First-principles data

In experiments on Si3N4 (amorphous), the electron affinity is 2 eV. Within optB88-vdW, the (0001) surface of beta-Si3N4 [P63/m] (4.4 Å film) is found to have an electron affinity χ of 4.75 eV. In the lab, Ga2O3 (R-3c) shows a band gap of 5.1 eV (α, corundum). Within HSE06@PBE, α-Ga2O3 is found to have a computed band gap of 3.98 eV. Co3NiAl4 [Im-3m] was studied in optB88-vdW, where its density of electronic states g(E) within roughly 0.4 eV on either side of the Fermi level equals 0.531 states/eV per atom, its near-E_F spin polarization equals 15.42 % and its max. atomic spin moment m_s equals 0.292 μB. Within GGA-PBEsol, CsRbSe [P4/nmm] is found to have a computed band gap of 1.80 eV.